CuCl(110), reaction Cu* + Cl* → Cu vacancy + CuCl(g) at a top Cu atom (originally bonded to 3 Cl), 1.60 nm² cell | RPBE//r2SCAN+rVV10 (remark: not checked against measurements; the whole slab distorted, so it may not be the real surface) | desorption energy (E<sub>des</sub>) of the etch product 1.60 eV
chlorinated m-HfO<sub>2</sub>(-111), Cl areal density 9.2 × 10¹⁴ cm⁻², reaction Hf(NH2)2* + 2 Cl* → Hf vacancy + HfCl2(NH2)2(g) at a top Hf atom (originally bonded to 4 O and 3 Cl), 1.31 nm² cell | RPBE//r2SCAN+rVV10 (remark: not checked against measurements; includes the strain of a crowded layer; may include a rearrangement of the surface) | desorption energy (E<sub>des</sub>) of the etch product 0.98 eV
MnCl2(10-14), reaction Mn(NMe3)* + 2 Cl* → Mn vacancy + MnCl2(NMe3)(g) at a top Mn atom (originally bonded to 5 Cl), 1.58 nm² cell | rev-vdW-DF2//r2SCAN+rVV10 (remark: not checked against measurements) | desorption energy (E<sub>des</sub>) of the etch product 2.26 eV
MgF<sub>2</sub>(110), reaction Mg(SCH3)* + F* → Mg vacancy + MgF(SCH3)(g) at a top Mg atom (originally bonded to 5 F), 1.58 nm² cell | rev-vdW-DF2//r2SCAN+rVV10 (remark: not checked against measurements) | desorption energy (E<sub>des</sub>) of the etch product 4.82 eV
HfF<sub>4</sub>(100), reaction Hf(OiPr)3* + F* → Hf vacancy + HfF(OiPr)3(g) at a top Hf atom (originally bonded to 6 F), 1.52 nm² cell | rev-vdW-DF2//r2SCAN+rVV10 (remark: not checked against measurements; a state may be metastable) | desorption energy (E<sub>des</sub>) of the etch product 3.10 eV
InF<sub>3</sub>(01-12), reaction In(SCH3)3* → In vacancy + In(SCH3)3(g) at a top In atom (originally bonded to 6 F), 1.17 nm² cell | RPBE//r2SCAN+rVV10 (remark: not checked against measurements; a state may be metastable) | desorption energy (E<sub>des</sub>) of the etch product 1.48 eV
bare α-Al2O3(0001), reaction AlCl3(PEt3)2* + 3 H* (on O) → Al vacancy holding 3 H + AlCl3(PEt3)2(g) at a top Al atom (originally bonded to 3 O), 1.37 nm² cell | r2SCAN+rVV10 (remark: not checked against measurements; a state may be metastable; crowded by its periodic images) | desorption energy (E<sub>des</sub>) of the etch product 2.76 eV
SrF<sub>2</sub>(111), reaction Sr(HCOO)2* → Sr vacancy + Sr(HCOO)2(g) at a top Sr atom (originally bonded to 7 F), 1.29 nm² cell | HSE06-D3(BJ)//r2SCAN+rVV10 (remark: not checked against measurements) | desorption energy (E<sub>des</sub>) of the etch product 5.63 eV
YF<sub>3</sub> (010) with one YF<sub>3</sub> unit added, reaction YCl3* → YCl3(g) at the added Y atom (originally bonded to 6 F), 1.66 nm² cell | rev-vdW-DF2//r2SCAN+rVV10 (remark: not checked against measurements; a state may be metastable) | desorption energy (E<sub>des</sub>) of the etch product 2.53 eV
fluorinated m-ZrO<sub>2</sub>(-111) with 18.0 F/nm², reaction ZrH* + 3 F* → Zr vacancy + ZrHF3(g) at a top Zr atom (originally bonded to 6 F; already out on the surface, 6.4 Å from its lattice site), in a rebuilt form of the surface, 1.33 nm² cell | RPBE//r2SCAN+rVV10 (remark: not checked against measurements; includes a rearrangement of the surface; the surface has many rebuilt forms, and lower ones may exist; the surface is metastable, as it has a lower form) | desorption energy (E<sub>des</sub>) of the etch product -0.50 eV
β-ZrF<sub>4</sub>(100) decorated with a single ZrF<sub>4</sub> unit, reaction Zr(OiPr)* + 3 F* → ZrF3(OiPr)(g) at the added Zr atom (originally bonded to 6 F), 1.54 nm² cell | ωB97M-V//r2SCAN+rVV10 (remark: not checked against measurements) | desorption energy (E<sub>des</sub>) of the etch product 2.47 eV
amorphous SiO<sub>2</sub> containing 1.4 free OH per nm², reaction Si(CH3COO)4* + 4 H* (on O) → Si vacancy holding 4 H + Si(CH3COO)4(g) at a top Si atom (originally bonded to 4 O), 1.45 nm² cell | HSE06-D3(BJ)//r2SCAN+rVV10 (remark: not checked against measurements; a state may be metastable; another Si also takes a fifth neighbour, which the equation doesn't show; one patch of a glass that a learned potential made; the site is in a strained three-membered ring; the surface is metastable, as it has a lower form) | desorption energy (E<sub>des</sub>) of the etch product 2.33 eV
pristine CuO(111) surface, reaction CuCl2(NH3)2* + 2 H* (on O) → Cu vacancy holding 2 H + CuCl2(NH3)2(g) at a top Cu atom (originally bonded to 3 O), 1.39 nm² cell | r2SCAN+rVV10 (remark: not checked against measurements; a state may be metastable; an electron also moves, which the equation doesn't show; another spin state is close in energy; r2SCAN+rVV10 distorts this crystal's cell) | desorption energy (E<sub>des</sub>) of the etch product 2.46 eV
LaCl<sub>3</sub>(10-10), reaction La(NH2)* + 2 Cl* → La vacancy + LaCl2(NH2)(g) at a top La atom (originally bonded to 8 Cl), 1.96 nm² cell | RPBE//r2SCAN+rVV10 (remark: not checked against measurements) | desorption energy (E<sub>des</sub>) of the etch product 2.35 eV
NiF<sub>2</sub>(110), reaction Ni(HCOO)2* → Ni vacancy + Ni(HCOO)2(g) at a top Ni atom (originally bonded to 5 F), 1.20 nm² cell | RPBE//r2SCAN+rVV10 (remark: not checked against measurements; another spin state is close in energy) | desorption energy (E<sub>des</sub>) of the etch product 2.37 eV
pristine Cu<sub>2</sub>O(111) surface, reaction Cu(CF3COO)* + H* (on O) → Cu vacancy holding 1 H + Cu(CF3COO)(g) at a top Cu atom (originally bonded to 1 O), 1.24 nm² cell | RPBE//r2SCAN+rVV10 (remark: not checked against measurements; its electronic state is in doubt) | desorption energy (E<sub>des</sub>) of the etch product 2.32 eV
fluorinated rutile SnO<sub>2</sub>(110) slab with 9.3 surface F per nm², reaction Sn(NH3)* + 4 F* → Sn vacancy + SnF4(NH3)(g) at a top Sn atom (originally bonded to 5 O and 1 F), 1.29 nm² cell | HSE06-D3(BJ)//r2SCAN+rVV10 (remark: not checked against measurements; a state may be metastable; sensitive to the slab's thickness) | desorption energy (E<sub>des</sub>) of the etch product 5.45 eV
CuCl2(001), reaction Cu(PEt3)* + 2 Cl* → Cu vacancy + CuCl2(PEt3)(g) at a top Cu atom (originally bonded to 4 Cl), 1.67 nm² cell | RPBE//r2SCAN+rVV10 (remark: not checked against measurements; a lower magnetic state may exist; a state may be metastable; its electronic state is in doubt) | desorption energy (E<sub>des</sub>) of the etch product -0.09 eV
SnF<sub>4</sub>(001), reaction Sn(CH3COO)2* + 2 F* → Sn vacancy + SnF2(CH3COO)2(g) at a top Sn atom (originally bonded to 6 F), 1.65 nm² cell | RPBE//r2SCAN+rVV10 (remark: not checked against measurements) | desorption energy (E<sub>des</sub>) of the etch product 0.44 eV
bare bixbyite Y2O3(111), reaction YCl3(TMEDA)* + 3 H* (on O) → Y vacancy holding 3 H + YCl3(TMEDA)(g) (TMEDA = tetramethylethylenediamine) at a top Y atom (originally bonded to 5 O), 1.94 nm² cell | r2SCAN+rVV10 (remark: not checked against measurements; a state may be metastable) | desorption energy (E<sub>des</sub>) of the etch product 6.10 eV
ZnF<sub>2</sub> (110) with one ZnF<sub>2</sub> unit added, reaction ZnBr* + F* → ZnFBr(g) at the added Zn atom (originally bonded to 5 F), 1.65 nm² cell | RPBE//r2SCAN+rVV10 (remark: not checked against measurements) | desorption energy (E<sub>des</sub>) of the etch product 0.40 eV